Computed values

Compound & Case & Theory & Remark & Switching barrier [meV per 10-atom cell] \\
\hline
CuInP2S6-type monolayer of CuGaP2Se6 & uniform polarization reversal at fixed lattice & r²SCAN+rVV10 & not checked against measurements & 89.49 \\
CuInP2S6-type monolayer of CuInP2Se6 & at +4% biaxial strain, uniform polarization reversal at fixed lattice & LDA & not checked against measurements & 119.43 \\
CuInP2S6-type monolayer of CuLaP2Se6 & uniform polarization reversal at fixed lattice & r²SCAN & not checked against measurements & 124.69 \\